First-principles data

In$_{2}$Si$_{2}$O$_{7}$(010) [C2/m]/CuAlS$_{2}$(101) [I-42d] was studied in r²SCAN+rVV10 with HSE06 band edges, where its valence-band offset (film minus the substrate) equals -2.87 eV and its conduction-band offset (film minus the substrate) equals -1.23 eV.

ZrCl$_{2}$(0001) [R3m] on InP(100) [F-43m], fit 2 was studied in r²SCAN+rVV10, where its work of separation equals 0.241 J/m², its shortest distance across the interface equals 3.15 Å and its interface dipole potential equals -0.336 eV.

Si(100) with a PtSi overlayer, with interfacial P was studied in r2SCAN meta-GGA, where its interfacial energy equals 0.615 J/m².

YbIn(100) [Pm-3m] on BeTe(100) [F-43m] was studied in r²SCAN+rVV10, where its shortest distance across the interface equals 2.73 Å and its interface dipole potential equals -0.973 eV.

Within r²SCAN+rVV10, YSi$_{2}$(001) [I4$_{1}$/amd] on Sc$_{2}$Se$_{3}$(001) [Fddd] (remark: this method failed a lab check: work of separation) is found to have a work of separation of 0.525 J/m².

La$_{2}$O$_{2}$S(0001) [P-3m1] on GaAs(111)B [F-43m] was studied in r²SCAN+rVV10, where its work of separation equals 0.936 J/m², its shortest distance across the interface equals 1.83 Å and its interface dipole potential equals -1.01 eV.

Within r2SCAN meta-GGA, the (201) surface of Er2MgGa2 (P4/mbm) is found to have a work function φ of 3.85 eV.

Si(110) [Fd-3m]/SrBi$_{2}$O$_{4}$(100) [C2/m] was studied in r²SCAN+rVV10 with HSE06 band edges, where its valence-band offset (film minus the substrate) equals 1.94 eV and its conduction-band offset (film minus the substrate) equals -0.473 eV.

Within r²SCAN+rVV10, Fm-3m Li2Te(110) on I-42d CuGaS2(110) is found to have a work of separation of 0.405 J/m², a shortest distance across the interface of 2.41 Å and an interface dipole potential of -0.836 eV.

Within r²SCAN+rVV10, WC(10-10) [P-6m2] on TiAlN$_{2}$(001) [P4/mmm] [rock salt (100)] is found to have a work of separation of 4.00 J/m², a shortest distance across the interface of 2.00 Å and a contact potential difference V$_{CPD}$ of 2.82 eV.

Within r²SCAN+rVV10 with HSE06 band edges, Fm-3m Al(100) on I-42m Ag2ZnSnS4(001) (remark: this method failed a lab check: a barrier's change between two metals on one substrate) is found to have an electron injection barrier of 0.391 eV and a hole injection barrier of 0.934 eV.

Ru(10-11) [P6$_{3}$/mmc] on an AlN(11-20) [P6$_{3}$mc] substrate was studied in r²SCAN+rVV10 with HSE06 band edges (remark: this method failed a lab check: a barrier's change between two metals on one substrate), where its electron injection barrier equals 2.96 eV and its hole injection barrier equals 2.68 eV.

Al(100) [Fm-3m] on a Ta$_{3}$N$_{5}$(023) [Cmcm] substrate was studied in r²SCAN+rVV10 with HSE06 band edges (remark: this method failed a lab check: a barrier's change between two metals on one substrate), where its electron injection barrier equals 0.146 eV and its hole injection barrier equals 2.09 eV.

I-4 Ni3P(110) on Im-3m Ta(110) was studied in r²SCAN+rVV10, where its work of separation equals 4.19 J/m², its shortest distance across the interface equals 2.42 Å and its contact potential difference V$_{CPD}$ equals -0.0662 eV.

NaHoS$_{2}$(0001) [R-3m]/CrGeTe$_{3}$(0001) [R-3] was studied in r²SCAN+rVV10 with HSE06 band edges (remark: 4f levels left out), where its valence-band offset (film minus the substrate) equals 0.189 eV and its conduction-band offset (film minus the substrate) equals 2.64 eV.

Within r²SCAN+rVV10, Mo$_{3}$Ga(110) [Pm-3n] on WN(0001) [P-6m2] is found to have a work of separation of 6.53 J/m², a shortest distance across the interface of 2.46 Å and a contact potential difference V$_{CPD}$ of -1.41 eV.

HfSi(210) [Pnma] on a Ca$_{4}$P$_{2}$O(001) [I4/mmm] substrate was studied in r²SCAN+rVV10 with HSE06 band edges (remark: this method failed a lab check: a barrier's change between two metals on one substrate), where its electron injection barrier equals 0.537 eV and its hole injection barrier equals 1.50 eV.

NiSi(001) [Pnma] on SrIn$_{2}$O$_{4}$(001) [Pnma] was studied in r²SCAN+rVV10, where its shortest distance across the interface equals 1.65 Å and its interface dipole potential equals 1.10 eV.

Within r²SCAN+rVV10, I41/amd Sn(110) on Pmmn Cu3Ge(001), fit 2 is found to have a work of separation of 1.55 J/m², a shortest distance across the interface of 2.60 Å and a contact potential difference V$_{CPD}$ of -0.194 eV.

Within r²SCAN+rVV10, Fd-3m Ge(100) on I41/amd Mg2NF(100), fit 4 is found to have a work of separation of 0.995 J/m², a shortest distance across the interface of 1.96 Å and an interface dipole potential of 1.76 eV.

PrH$_{2}$(111) [Fm-3m] on a MgBr$_{2}$(0001) [P-3m1] substrate, fit 2 was studied in r²SCAN+rVV10 with HSE06 band edges (remark: this method failed a lab check: a barrier's change between two metals on one substrate; 4f levels left out), where its electron injection barrier equals 0.153 eV and its hole injection barrier equals 5.31 eV.

NbSe$_{2}$(0001) [P6$_{3}$/mmc] on a CeO$_{2}$(111) [Fm-3m] substrate was studied in r²SCAN+rVV10 with HSE06 band edges (remark: this method failed a lab check: a barrier's change between two metals on one substrate), where its electron injection barrier equals 1.80 eV and its hole injection barrier equals 1.68 eV.

Within HSE06 with r²SCAN's spin-orbit shift, CdBr$_{2}$/WTeSe bilayer is found to have a calculated band gap E$_{g}$ of the bottom layer of 1.49 eV and a calculated band gap E$_{g}$ of the top layer of 4.38 eV.

Ti3VC4 (R-3m) was studied in r2SCAN meta-GGA, where its modulus of rigidity equals 208 GPa and its Young's modulus E equals 499 GPa.